Simulation summary

compound; symmetry; system; theory; remark; result; experimental value
Pt2Se3Te; P2/m; -; SCAN+rVV10; -; density of states within about 0.4 eV of the Fermi level 0.250 states/eV per atom; -
Y3Sc7; C2/m; (010) surface, 7.0 Å film; LDA; doubtful: it includes the strain energy of another functional's geometry; surface energy 1.19 J/m²; -
Hf2CoSn(100) surface; P21/m; 10.9 Å film; PET-OMat-S (machine-learned potential); -; surface energy 1.14 J/m²; -
CaSc4Pd5(110) surface; P4/mmm; 7.0 Å film; LDA; -; density of states within about 0.2 eV of the Fermi level 0.624 states/eV per atom; -
SiO2; I-42d; Sb substituting for Si, 1 in 16; DD-RSH-CAM; doubtful; computed widest gap near the Fermi level 4.564 eV; undoped SiO2 (amorphous, fused silica): band gap 9.0 eV (298 K)
ordered W0.5Mo0.5Al5; P312; neutral tungsten-on-aluminum antisite (site 2 of 5), 36-atom cell; HSE06; -; density of states within about 0.4 eV of the Fermi level 0.232 states/eV per atom; -
Si4C; Imm2; neutral missing silicon atom (site 3 of 5), 30-atom cell; LDA; -; density of states within about 0.4 eV of the Fermi level 0.092 states/eV per atom; -
Ba8Pt3S; R-3m; -; r2SCAN+rVV10; -; energy of formation -0.88 eV per atom; -
Al7P3As4; Cm; antimony-on-phosphorus substitution (site 3 of 3), 16.7% Sb; HSE06; -; "lattice constant a 13.21 Å; lattice constant b 3.985 Å; lattice constant c 11.95 Å; mean distance from the doped site to its 4 nearest neighbours 2.599 Å; change in volume per atom 2.630 %"; -
Ba2SnGe; Amm2; -; r2SCAN+rVV10; -; "density of states within about 0.2 eV of the Fermi level 0.310 states/eV per atom; mean Fermi velocity 3.132 10⁵ m/s"; -
Hf2ZnSi(110) surface; P21/m; 8.9 Å film; HSE06; -; computed band gap 0.00 eV; -
TaVMoRu; P4mm; tungsten-on-molybdenum substitution, 1 in 8; HSE12s; -; density of states within about 0.4 eV of the Fermi level 0.306 states/eV per atom; -
CdZn3Se2Te2; P3m1; -; mBEEF; -; "computed widest gap near the Fermi level 0.504 eV; computed gap between filled and empty levels 0.504 eV"; -
Rh8Co; I4/mmm; (001) surface, 7.5 Å film; SevenNet-0 (machine-learned potential); not the ground state; surface energy 1.92 J/m²; -
V2RhPt; Cmmm; neutral vanadium-on-rhodium antisite, 32-atom cell, from the pure elements; PBEsol; -; defect formation energy 1.25 eV; -
MgPb4S4Se; C2/m; -; HSE06; -; energy of formation -0.74 eV per atom; -